Calculated properties

compound, space group, functional, volume per atom [Å^3/atom]
Er2RhSi2B, Fddd, r2SCAN+rVV10, 16.9